Q: What does r²SCAN give for tetragonal Sc3GaAlN5 (space group I4mm, tetragonal) (remark: without LO-TO splitting)?
A: The highest phonon wavenumber at q = 0 (without LO–TO splitting) is 784 cm⁻¹.

Task: estimate the HSE03 result for rhombohedral BaSrPdGa (space group R3m, rhombohedral) (external pressure of 2 GPa) (remark: without LO-TO splitting).
Answer: highest phonon wavenumber at q = 0 (without LO–TO splitting) 181 cm⁻¹